At the r2SCAN-D4/SMD//B3LYP-D4 level, the aqueous cleavage of the Ge-O bond of Ge(SiH3)3-OH (a cluster model of SiGe) by HF2⁻ (3 further explicit waters, etchant at 1 mol/L, associative path) (remark: this method missed its lab check; the change with temperature is unreliable) shows a log10 of the Eyring rate per bond in s⁻¹ (80 °C, 1 mol/L of etchant) of 5.4.
At the r2SCAN-D4/SMD//B3LYP-D4 level, the aqueous cleavage of the Si-O bond of Si(CH3)2(OH)-OSiH3 (a cluster model of a low-k organosilicate) by two HF (3 further explicit waters, etchant at 1 mol/L, its parts already together, associative path) (remark: this method missed its lab check; the change with temperature is unreliable) shows a log10 of the Eyring rate per bond in s⁻¹ (80 °C, 1 mol/L of preassociated etchant) of 0.8.
According to LC-ωPBE-D3(BJ)/SMD//B3LYP-D4, aqueous Si-O scission with OH⁻ as the etching species (Si(OH)F<sub>2</sub>-OSiH<sub>3</sub> cluster for SiO<sub>2</sub>) (plus 4 explicit H2O, etchant conc. 1 M, proceeding associatively) (remark: this method missed its lab check; the change with temperature is unreliable) has a log10 of the Eyring rate per bond in s⁻¹ (80 °C, 1 mol/L of etchant) of 2.8.
According to r2SCAN-D4/SMD//B3LYP-D4, Si-N bond scission by aqueous H<sub>3</sub>PO<sub>4</sub> in Si(NH<sub>2</sub>)<sub>3</sub>-NH<sub>2</sub> (a model cluster for Si3N4) (plus 4 explicit H2O, etchant conc. 1 M, proceeding associatively) (remark: this method missed its lab check; the change with temperature is unreliable; ωB97M-V's Si-N barriers are far below those from measured etch rates) has a log10 of the Eyring rate per bond in s⁻¹ (80 °C, 1 mol/L of etchant) of 5.3 and a log10 of the Eyring rate per bond in s⁻¹ (160 °C, 1 mol/L of etchant) of 6.6.
At the ωB97M-V/C-PCM//B3LYP-D4 level, the aqueous cleavage of the Hf-N bond of HfF3-NH2 (a cluster model of the oxidised surface of a nitride of Hf) by OH⁻ (3 further explicit waters, etchant at 1 mol/L, hydrolysis) (remark: this method missed its lab check; the change with temperature is unreliable; the metal has fewer neighbors than in many solids, so may react far more easily than its film; the metal may hold too few waters; ωB97M-V's barriers on metals are below measured ones) shows a log10 of the Eyring rate per bond in s⁻¹ (80 °C, 1 mol/L of etchant) of 4.9.
At the PBE0-D3(BJ)/SMD//B3LYP-D4 level, aqueous Si-O scission with HF<sub>2</sub>⁻ as the etching species (Si(OH)<sub>2</sub>F-OSiH<sub>3</sub> cluster for SiO<sub>2</sub>) (plus 6 explicit H2O, etchant conc. 1 M, proceeding associatively) (remark: this method missed its lab check; the change with temperature is unreliable) shows a log10 of the Eyring rate per bond in s⁻¹ (80 °C, 1 mol/L of etchant) of 5.6.
According to PBE0-D3(BJ)/SMD//B3LYP-D4, the aqueous cleavage of the Zr-O bond of Zr(OH)3-OZr(OH)3 (a cluster model of ZrO2) by H2O2 (keeping its O-O bond) (3 further explicit waters, etchant at 1 mol/L, a path on which the metal first binds the new group) (remark: this method missed its lab check; the change with temperature is unreliable; the metal has fewer neighbors than in many solids, so may react far more easily than its film; the metal may hold too few waters; ωB97M-V's barriers on metals are below measured ones; forms with a further bridge, which can be much lower, were left out) has a log10 of the Eyring rate per bond in s⁻¹ (80 °C, 1 mol/L of etchant) of 5.8.
According to ωB97M-V/C-PCM//B3LYP-D4, HF attack on a Sn(OH)-OSnOH cluster representing SnO with Sn–O bond rupture in aqueous medium (3 additional explicit water molecules, 1 M etchant, pathway in which the metal first binds the incoming group) (remark: this method missed its lab check; the change with temperature is unreliable; rough, as its top isn't a saddle; the metal has fewer neighbors than in many solids, so may react far more easily than its film; the metal may hold too few waters; ωB97M-V's barriers on metals are below measured ones; forms with a further bridge, which can be much lower, were left out) has a log10 of the Eyring rate per bond in s⁻¹ (80 °C, 1 mol/L of etchant) of 7.9.
According to r2SCAN-D4/SMD//B3LYP-D4, the silicon nitride wet-etch step in which aqueous H<sub>3</sub>O⁺ breaks the Si-N bond of the model cluster Si(OH)<sub>3</sub>-NHSiH<sub>3</sub> by acid hydrolysis (plus 2 explicit H2O, etchant conc. 1 M, proceeding associatively) (remark: this method missed its lab check; the change with temperature is unreliable; ωB97M-V's Si-N barriers are far below those from measured etch rates) has a log10 of the Eyring rate per bond in s⁻¹ (80 °C, 1 mol/L of etchant) of 6.8 and a log10 of the Eyring rate per bond in s⁻¹ (160 °C, 1 mol/L of etchant) of 6.2.
At the r2SCAN-D4/SMD//B3LYP-D4 level, hydrolytic cleavage of the silicon–germanium bond of the SiGe model compound SiH<sub>2</sub>(OH)-GeH<sub>3</sub> facilitated by aqueous NH<sub>3</sub> (plus 3 explicit H2O, etchant conc. 1 M, proceeding associatively) (remark: this method missed its lab check; the change with temperature is unreliable; ωB97M-V's barriers for Ge and SiGe are far above those from measured etch rates) shows a log10 of the Eyring rate per bond in s⁻¹ (80 °C, 1 mol/L of etchant) of 5.3.
According to r2SCAN-D4/SMD//B3LYP-D4, HF attack on a GaF<sub>2</sub>(H<sub>2</sub>O)-OGa(OH)<sub>2</sub>(H<sub>2</sub>O) cluster representing Ga<sub>2</sub>O<sub>3</sub> with Ga–O bond rupture in aqueous medium (3 additional explicit water molecules, 1 M etchant, pathway in which the metal first binds the incoming group) (remark: this method missed its lab check; the change with temperature is unreliable; the metal has fewer neighbors than in many solids, so may react far more easily than its film; the metal may hold too few waters; ωB97M-V's barriers on metals are below measured ones; forms with a further bridge, which can be much lower, were left out) has a log10 of the Eyring rate per bond in s⁻¹ (80 °C, 1 mol/L of etchant) of 6.6.
At the r2SCAN-D4/SMD//B3LYP-D4 level, F⁻-induced Hf–O bond scission in the HfO<sub>2</sub> model cluster Hf(OH)<sub>3</sub>-OHf(OH)<sub>3</sub> in water (6 additional explicit water molecules, 1 M etchant, pathway in which the metal first binds the incoming group) (remark: this method missed its lab check; the change with temperature is unreliable; the metal has fewer neighbors than in many solids, so may react far more easily than its film; the metal may hold too few waters; ωB97M-V's barriers on metals are below measured ones; forms with a further bridge, which can be much lower, were left out) shows a log10 of the Eyring rate per bond in s⁻¹ (80 °C, 1 mol/L of etchant) of 6.3.